At the r2SCAN level, La$_{2}$PdPt$_{4}$Ga$_{3}$ in P$\bar{4}$m2, no. 115 shows a permittivity at 633 nm (ε1) of -3.9 and a permittivity at 633 nm (ε2) of 17.
At the r2SCAN level, TiSb$_{2}$ in C2/m, no. 12 shows a permittivity at 633 nm (ε1) of 9.8 and a permittivity at 633 nm (ε2) of 21.
At the r2SCAN level, Ba$_{2}$MgAg$_{4}$Sn$_{3}$ in P$\bar{4}$m2, no. 115 shows a permittivity at 633 nm (ε1) of -4.7 and a permittivity at 633 nm (ε2) of 13.
According to r2SCAN, Ca$_{2}$Pt$_{4}$CuAs$_{3}$ in P$\bar{4}$m2, no. 115 has a permittivity at 633 nm (ε1) of 0.74 and a permittivity at 633 nm (ε2) of 15.